When the O-Mg pair (OP–MgIn) in zinc-blende indium phosphide (charge 0, atom: P with 3 In at 2.53 to 2.56 Å and 1 Mg at 2.57 Å, 2.6 Å from the defect) is calculated with r²SCAN ΔSCF (remark: such values missed their lab check, which had only other elements; one k-point can split like atoms by about 0.3 eV), the change in phosphorus 2p binding energy from its perfect-crystal value is -0.36 eV, the initial-state component of the phosphorus 2p XPS chemical shift, referenced to the defect-free host is -0.42 eV and the ΔEB(P 2p) due to final-state effects (vs. the pristine host) is 0.06 eV.